Calculated properties

According to r2SCAN+rVV10, W-doped 180° (010) domain wall (W on the Zr site) in the polar orthorhombic Pca2_1 phase of ZrO2 (with the tetragonal pattern reversed and the polar layers in register, which is locally Pbca, charge +2, defect at (0, 0, 0) of the non-polar parent's cell, one defect per 54 Å² of wall) has a minimum bond length at W in the minimum-energy configuration at the domain wall of 1.82 Å, a Bader charge on W at the lowest-energy domain-wall site of 3.15 e, a shortest W bond length in the preferred domain of 1.82 Å and a Bader partial charge of the tungsten atom in its preferred domain of 3.15 e.